Simulation summary

When a B dopant on a Ge site (BGe) in Tl<sub>2</sub>GeSe<sub>3</sub> [P-1] (1-in-6 replacement) is calculated with r2SCAN+rVV10 (remark: doubtful: it includes the strain energy of another functional's geometry), the substitution energy E<sub>sub</sub> is 1.2 eV.
When a neutral Ga vacancy (9-fold site) in CaCoGa6 [P4/mmm] (32-atom cell, from the pure elements) is calculated with DFT (r2SCAN), the formation enthalpy is 1.6 eV.
When a neutral Rb vacancy in RbKBrI [P4/mmm] (32-atom cell) is calculated with DFT-PBEsol (remark: doubtful: the moment doesn't fit the electron count, so bands are partly filled on this k-mesh), the net spin magnetic moment per cell is 0.725 μB and the highest spin magnetic moment among all atomic sites is 0.086 μB.
When Ga<sub>3</sub>In<sub>4</sub>P<sub>6</sub>As [Imm2] is calculated with r2SCAN+D3(BJ), the calculated largest energy gap near the Fermi level is 1.276 eV and the calculated energy of the lowest unoccupied state relative to the highest occupied state is 1.276 eV.
We ran hybrid DFT (HSE06) on a neutral Cu vacancy (next to 8 Cu and 4 Pd) in Pd4Cu5 [Immm] (27-atom cell, Cu-rich) (remark: doubtful: it includes the strain energy of another functional's geometry) and found that its formation enthalpy is 1.2 eV.
We ran DFT-PBEsol on Ni<sub>2</sub>B(001) [Pnma] (9.3 Å thick) and found that its DOS near E<sub>F</sub> (about ±0.2 eV) is 0.592 states/eV per atom.
We ran DFT (LDA) on a Ti dopant on a Sc site (TiSc) in Zn<sub>4</sub>ScLa [F-43m] (1-in-4 replacement) and found that its DOS near E<sub>F</sub> (about ±0.4 eV) is 0.756 states/eV per atom, its DOS spin polarization near E<sub>F</sub> is 6.88 %, its net spin magnetic moment per cell is 1.571 μB and its highest spin magnetic moment among all atomic sites is 0.937 μB.
When Mn<sub>3</sub>Sr<sub>2</sub>As<sub>2</sub>O<sub>2</sub>(100) [I4/mmm] (7.8 Å thick) is calculated with DFT-PBEsol, the DOS near E<sub>F</sub> (about ±0.2 eV) is 0.603 states/eV per atom, the DOS spin polarization near E<sub>F</sub> is -48.92 % and the highest spin magnetic moment among all atomic sites is 3.800 μB.
When L12 Sn<sub>3</sub>U is calculated with DFT (r2SCAN) (remark: not the ground state; doubtful), the DOS spin polarization near E<sub>F</sub> is 20.35 % and the highest spin magnetic moment among all atomic sites is 2.187 μB.
When a neutral Co vacancy (next to 12 Co, 3 Mo and 1 Ta) in Ta2MoCo8Ni [P3m1] (36-atom cell) is calculated with r2SCAN+rVV10, the DOS near E<sub>F</sub> (about ±0.4 eV) is 1.071 states/eV per atom, the DOS spin polarization near E<sub>F</sub> is -16.67 %, the net spin magnetic moment per cell is 37.76 μB and the highest spin magnetic moment among all atomic sites is 1.776 μB.
We ran DFT (r2SCAN) on Au<sub>4</sub>PtY<sub>5</sub>(101) [P4/mmm] (3.5 Å thick) and found that its average nearest-neighbor distance ⟨d<sub>NN</sub>⟩ is 2.789 Å, its distance between the top and bottom atomic planes of the slab is 2.453 Å and its shortest interatomic distance is 2.682 Å.
When BiAsS<sub>3</sub>(010) [Pnma] (7.5 Å thick) is calculated with vdW-DF3-opt2, the ionization potential (IP) is 5.5 eV.
When an In dopant on a Si site (InSi) in gamma-Y<sub>2</sub>Si<sub>2</sub>O<sub>7</sub> (1-in-8 replacement) is calculated with DFT (r2SCAN), the calculated largest energy gap near the Fermi level is 4.896 eV and the calculated energy of the lowest unoccupied state relative to the highest occupied state is 0.000 eV.
We ran DFT (r2SCAN) on the (110) surface of Sc5Pd4Zn [P4/mmm] (6.9 Å film) and found that its surface energy is 1.3 J/m^2.
When SnPdAg<sub>2</sub>F<sub>8</sub> [P-1] is calculated with hybrid DFT (HSE06), the calculated electronic band gap is 2.9 eV.
We ran DFT-PBEsol on a Zn dopant on an Ir site (ZnIr) in A15 IrNb<sub>3</sub> (1-in-8 replacement) and found that its DOS near E<sub>F</sub> (about ±0.4 eV) is 0.799 states/eV per atom.
When a substitutional Si impurity (SiFe) in bcc Fe [Im-3m] (1-in-32 replacement) is calculated with DFT-PBEsol, the substitution energy E<sub>sub</sub> is -1.4 eV.
When a neutral missing Ge atom (VGe) (next to 2 Ge and 2 Si) in Ge<sub>2</sub>Si<sub>3</sub> [Imma] (Ge-rich case, periodic cell with 50 atoms) is calculated with r2SCAN-L (remark: doubtful: it includes the strain energy of another functional's geometry), the formation enthalpy is 3.2 eV.
When Ni<sub>2</sub>LaBaAs<sub>2</sub> [P-3m1] is calculated with DFT (LDA), the calculated electronic band gap is 0.0 eV.
We ran WC on Ti3AlO [Cmcm] (remark: doubtful: it includes the strain energy of another functional's geometry) and found that its enthalpy of formation is -1.4 eV atom⁻¹.
We ran PET-OMat-S (machine-learned potential) on a neutral missing Mg atom (VMg) in CoRuMgGe [F-43m] (pure-element reservoirs, 32-atom supercell) and found that its formation enthalpy is 1.6 eV.
We ran DFT (r2SCAN) on a neutral S vacancy in Ga2SSe2 [Cm] (30-atom cell) and found that its average outward displacement of the defect's nearest neighbors is -0.308 Å and its maximum change in position of a host atom is 0.646 Å.
When Y substituting for W in monoclinic wolframite-type CuWO4 [P2/c] (1 in 4) is calculated with DFT (r2SCAN) (remark: not the ground state; doubtful: the moment doesn't fit the electron count, so bands are partly filled on this k-mesh), the net spin magnetic moment per cell is 2.55 μB and the highest spin magnetic moment among all atomic sites is 0.956 μB.
We ran DFT-PBEsol on Sn<sub>3</sub>SeTe<sub>2</sub>(11-20) [P-3m1] (8.7 Å thick) and found that its E<sub>vac</sub> − E<sub>CBM</sub> is 4.1 eV.
When Cu8Se [I4/mmm] is calculated with DFT (LDA), the DOS near E<sub>F</sub> (about ±0.2 eV) is 0.310 states/eV per atom.
We ran SevenNet-0 (machine-learned potential) on Ga substituting for Cu in FePt6Cu [P4/mmm] (1 in 4) and found that its substitution energy E<sub>sub</sub> is -1.2 eV.
We ran DFT (LDA) on a neutral missing Br atom (VBr) (next to 3 Cs and 3 K) in K<sub>2</sub>CsBr<sub>3</sub> [P-3m1] (simulation box of 24 atoms) (remark: doubtful: the moment doesn't fit the electron count, so bands are partly filled on this k-mesh) and found that its net spin magnetic moment per cell is 0.890 μB and its highest spin magnetic moment among all atomic sites is 0.011 μB.
When InRuO<sub>4</sub> [P2/c] is calculated with DFT-PBEsol (remark: not the ground state), the DOS near E<sub>F</sub> (about ±0.4 eV) is 0.585 states/eV per atom, the DOS spin polarization near E<sub>F</sub> is 7.86 % and the highest spin magnetic moment among all atomic sites is 0.955 μB.
When Ni<sub>5</sub>IrCoMn<sub>2</sub> [Cm] is calculated with MACE-MPA-0 (machine-learned potential), the Hill shear modulus is 93.53 GPa, the modulus of elasticity (Hill average) is 238.7 GPa, the highest zone-center phonon frequency of the computed cell is 238.0 cm-1, the Mn<sub>2</sub>Co<sub>2</sub>Ni<sub>5</sub>–Mn<sub>2</sub>Ir<sub>2</sub>Ni<sub>5</sub> mixing energy (C2/m endmembers as reference) is -3.478 meV per atom, the VRH Poisson's ratio is 0.276 and the polycrystalline longitudinal elastic wave velocity v<sub>l</sub> is 5.439 km s⁻¹.
We ran DFT-PBEsol on a Mn dopant on a Si site (MnSi) in orthorhombic SiSe<sub>2</sub> (1-in-12 replacement) (remark: doubtful: it includes the strain energy of another functional's geometry) and found that its substitution energy E<sub>sub</sub> is 0.9 eV.
We ran vdW-DF3-opt1 on Al<sub>2</sub>Ca<sub>3</sub>O<sub>6</sub>(101) [I4/mmm] (10.8 Å thick) and found that its E<sub>vac</sub> − E<sub>CBM</sub> is 2.4 eV.
When the (100) surface of La3Cu [Pnma] (7.0 Å film) is calculated with DFT (r2SCAN), the average nearest-neighbor distance ⟨d<sub>NN</sub>⟩ is 2.913 Å, the distance between the top and bottom atomic planes of the slab is 6.277 Å and the shortest interatomic distance is 2.820 Å.